Q: What does DFT-r2SCAN give for Ca4SnGeP4 [Cm] (remark: doubtful: the cell and its end members may not have kept one structure)?
A: The mixing energy relative to Ca2GeP2 and Ca2SnP2 in the Cmc21 structure is 6.101 meV/atom.